GeSiC₂ (P4̄m2, #115) / PBE / enthalpy of formation 0.06 eV/atom